Compound	Symmetry	Theory	Result
Sr4Ag2Au5	P2/m, No. 10	r²SCAN	electrons per atom (filled shells, Ag 4d) 9.9; band centre from the Fermi level (filled shells, Ag 4d) -5.05 eV; electrons per atom (filled shells, Au 5d) 9.9; band centre from the Fermi level (filled shells, Au 5d) -4.50 eV
Sc4Au2In5	P2/m	r²SCAN	unscreened plasma energy of free electrons 3.84 eV; least unscreened plasma energy over polarisations 2.85 eV; lowest plasmon 12.50 eV; plasmonic quality −ε1/ε2 at 633 nm 0.19; sunlight absorbed by an opaque piece 40 %; daylight through a 10 nm film 27 %